## Sr₂Ag₂In₃ (C2/m)
r²SCAN results
remark: metallic, and in good metals electrons carry most of the heat
K/G: 2.31
longitudinal wave velocity: 3.26 km/s
transverse sound velocity: 1.71 km/s
vm: 1.91 km/s
Debye temperature: 190 K
glass limit of κ_lat: 0.41 W/(m·K)

## NiSiAsP₂ (Cm)
r²SCAN results
remark: metallic, and in good metals electrons carry most of the heat
K/G: 1.82
longitudinal wave velocity: 6.59 km/s
transverse sound velocity: 3.71 km/s
vm: 4.13 km/s
Debye temperature: 485 K
glass limit of κ_lat: 1.2 W/(m·K)

## Mn₂Pd₄SnSb (R-3m)
r²SCAN results
remark: metallic, and in good metals electrons carry most of the heat
K/G: 4.97
longitudinal wave velocity: 4.13 km/s
transverse sound velocity: 1.65 km/s
vm: 1.87 km/s
Debye temperature: 218 K
glass limit of κ_lat: 0.64 W/(m·K)

## La₇GdO₁₂ (I2₁2₁2₁)
r²SCAN results
K/G: 2.76
longitudinal wave velocity: 5.44 km/s
transverse sound velocity: 2.69 km/s
vm: 3.02 km/s
Debye temperature: 342 K
glass limit of κ_lat: 0.87 W/(m·K)

## MnAgAuZn (F-43m)
r²SCAN results
remark: metallic, and in good metals electrons carry most of the heat
K/G: 4.35
longitudinal wave velocity: 3.69 km/s
transverse sound velocity: 1.55 km/s
vm: 1.75 km/s
Debye temperature: 207 K
glass limit of κ_lat: 0.60 W/(m·K)

## LiMnFeF₆ (P321)
r2SCAN+U results
K/G: 2.32
longitudinal wave velocity: 5.45 km/s
transverse sound velocity: 2.85 km/s
vm: 3.19 km/s
Debye temperature: 421 K
glass limit of κ_lat: 1.2 W/(m·K)

## Y4CoGa3 (Pmm2)
r²SCAN results
remark: metallic, and in good metals electrons carry most of the heat
K/G: 1.93
longitudinal wave velocity: 4.53 km/s
transverse sound velocity: 2.51 km/s
vm: 2.79 km/s
Debye temperature: 292 K
glass limit of κ_lat: 0.65 W/(m·K)

## RuSi4P4 (P1)
r²SCAN results
K/G: 1.34
longitudinal wave velocity: 8.33 km/s
transverse sound velocity: 5.10 km/s
vm: 5.63 km/s
Debye temperature: 654 K
glass limit of κ_lat: 1.6 W/(m·K)

## Cs₂PtBr₄ (P4/mmm)
r2SCAN+rVV10 results
K/G: 1.69
longitudinal wave velocity: 2.14 km/s
transverse sound velocity: 1.23 km/s
vm: 1.37 km/s
Debye temperature: 119 K
glass limit of κ_lat: 0.22 W/(m·K)

## Ta₂NbFe₉ (R-3m)
r²SCAN results
remark: metallic, and in good metals electrons carry most of the heat
K/G: 2.24
longitudinal wave velocity: 5.36 km/s
transverse sound velocity: 2.84 km/s
vm: 3.17 km/s
Debye temperature: 400 K
glass limit of κ_lat: 1.1 W/(m·K)

## YAg₆Zn₆ (Immm)
r²SCAN results
remark: metallic, and in good metals electrons carry most of the heat
K/G: 3.32
longitudinal wave velocity: 4.01 km/s
transverse sound velocity: 1.86 km/s
vm: 2.09 km/s
Debye temperature: 244 K
glass limit of κ_lat: 0.66 W/(m·K)

## Ti₂Co₂Ga (Immm)
r²SCAN results
remark: metallic, and in good metals electrons carry most of the heat
K/G: 3.05
longitudinal wave velocity: 5.97 km/s
transverse sound velocity: 2.85 km/s
vm: 3.21 km/s
Debye temperature: 401 K
glass limit of κ_lat: 1.1 W/(m·K)

## Zn2FeSbO6 (R3)
r2SCAN+U results
K/G: 2.37
longitudinal wave velocity: 7.02 km/s
transverse sound velocity: 3.64 km/s
vm: 4.08 km/s
Debye temperature: 552 K
glass limit of κ_lat: 1.6 W/(m·K)

## BaCdSbF (P4/nmm)
r2SCAN+rVV10 results
K/G: 1.93
longitudinal wave velocity: 3.48 km/s
transverse sound velocity: 1.93 km/s
vm: 2.15 km/s
Debye temperature: 217 K
glass limit of κ_lat: 0.47 W/(m·K)

## Er₂Co₂Al (Immm)
r²SCAN results
remark: metallic, and in good metals electrons carry most of the heat
K/G: 2.63
longitudinal wave velocity: 3.94 km/s
transverse sound velocity: 1.98 km/s
vm: 2.22 km/s
Debye temperature: 252 K
glass limit of κ_lat: 0.64 W/(m·K)

## La₆C₃F₂ (C2/m)
r²SCAN results
remark: metallic, and in good metals electrons carry most of the heat
K/G: 1.92
longitudinal wave velocity: 4.18 km/s
transverse sound velocity: 2.32 km/s
vm: 2.58 km/s
Debye temperature: 275 K
glass limit of κ_lat: 0.63 W/(m·K)

## Sr2Zn(BO3)2 (C2/m)
r²SCAN results
K/G: 2.22
longitudinal wave velocity: 6.04 km/s
transverse sound velocity: 3.21 km/s
vm: 3.58 km/s
Debye temperature: 474 K
glass limit of κ_lat: 1.4 W/(m·K)

## Ca4ZrPd5 (P4/mmm)
r²SCAN results
remark: metallic, and in good metals electrons carry most of the heat
K/G: 2.53
longitudinal wave velocity: 4.18 km/s
transverse sound velocity: 2.12 km/s
vm: 2.38 km/s
Debye temperature: 257 K
glass limit of κ_lat: 0.61 W/(m·K)

## Y₂Sc₂Si₂C (I4/mmm)
r²SCAN results
remark: metallic, and in good metals electrons carry most of the heat
K/G: 1.32
longitudinal wave velocity: 6.95 km/s
transverse sound velocity: 4.27 km/s
vm: 4.71 km/s
Debye temperature: 512 K
glass limit of κ_lat: 1.1 W/(m·K)

## Sn₂P₂S₆ (tin thiohypodiphosphate) (Pc)
r²SCAN results
K/G: 1.45
longitudinal wave velocity: 2.92 km/s
transverse sound velocity: 1.75 km/s
vm: 1.94 km/s
Debye temperature: 198 K
glass limit of κ_lat: 0.42 W/(m·K)

## C12H14CuN4O4 (Fdd2)
r2SCAN+rVV10 results
K/G: 2.57
longitudinal wave velocity: 3.51 km/s
transverse sound velocity: 1.78 km/s
vm: 1.99 km/s
Debye temperature: 281 K
glass limit of κ_lat: 0.88 W/(m·K)

## Sr2RhIr3Ge4 (P-4m2)
r²SCAN results
remark: metallic, and in good metals electrons carry most of the heat
K/G: 2.91
longitudinal wave velocity: 4.36 km/s
transverse sound velocity: 2.12 km/s
vm: 2.38 km/s
Debye temperature: 266 K
glass limit of κ_lat: 0.68 W/(m·K)

## SrMg3Zn3 (P63/m)
r²SCAN results
remark: metallic, and in good metals electrons carry most of the heat
K/G: 3.02
longitudinal wave velocity: 3.72 km/s
transverse sound velocity: 1.78 km/s
vm: 2.01 km/s
Debye temperature: 213 K
glass limit of κ_lat: 0.52 W/(m·K)

## Sr2MnMoO6 (P1)
r2SCAN+U results
K/G: 2.08
longitudinal wave velocity: 6.31 km/s
transverse sound velocity: 3.41 km/s
vm: 3.81 km/s
Debye temperature: 487 K
glass limit of κ_lat: 1.3 W/(m·K)

## La₂RhZn (P2₁/m)
r²SCAN results
remark: metallic, and in good metals electrons carry most of the heat
K/G: 3.69
longitudinal wave velocity: 3.21 km/s
transverse sound velocity: 1.43 km/s
vm: 1.61 km/s
Debye temperature: 162 K
glass limit of κ_lat: 0.39 W/(m·K)

## RuZn₂Ga (P2₁/m)
r²SCAN results
remark: metallic, and in good metals electrons carry most of the heat
K/G: 2.65
longitudinal wave velocity: 4.91 km/s
transverse sound velocity: 2.46 km/s
vm: 2.76 km/s
Debye temperature: 342 K
glass limit of κ_lat: 0.95 W/(m·K)

## Sr₂Ni₃CuGe₄ (P-4m2)
r²SCAN results
remark: metallic, and in good metals electrons carry most of the heat
K/G: 2.07
longitudinal wave velocity: 4.75 km/s
transverse sound velocity: 2.58 km/s
vm: 2.88 km/s
Debye temperature: 330 K
glass limit of κ_lat: 0.82 W/(m·K)

## La₈PdAs₃Te₄ (R-3m)
r2SCAN+rVV10 results
remark: metallic, and in good metals electrons carry most of the heat
K/G: 1.90
longitudinal wave velocity: 4.05 km/s
transverse sound velocity: 2.25 km/s
vm: 2.51 km/s
Debye temperature: 237 K
glass limit of κ_lat: 0.48 W/(m·K)

## C₂H₁₂Cl₄N₄O₂OsS₂ (P-4)
r2SCAN+rVV10 results
K/G: 2.24
longitudinal wave velocity: 3.35 km/s
transverse sound velocity: 1.77 km/s
vm: 1.98 km/s
Debye temperature: 259 K
glass limit of κ_lat: 0.74 W/(m·K)

## Ti6Ir5Pd (C2/m)
r²SCAN results
remark: metallic, and in good metals electrons carry most of the heat
K/G: 2.61
longitudinal wave velocity: 5.24 km/s
transverse sound velocity: 2.64 km/s
vm: 2.96 km/s
Debye temperature: 357 K
glass limit of κ_lat: 0.96 W/(m·K)

## PrZn (Pm-3m)
r²SCAN results
remark: metallic, and in good metals electrons carry most of the heat
K/G: 1.89
longitudinal wave velocity: 3.71 km/s
transverse sound velocity: 2.07 km/s
vm: 2.30 km/s
Debye temperature: 233 K
glass limit of κ_lat: 0.51 W/(m·K)

## ScTi5N4 (C2/m)
r²SCAN results
remark: metallic, and in good metals electrons carry most of the heat
K/G: 1.54
longitudinal wave velocity: 8.89 km/s
transverse sound velocity: 5.24 km/s
vm: 5.81 km/s
Debye temperature: 763 K
glass limit of κ_lat: 2.1 W/(m·K)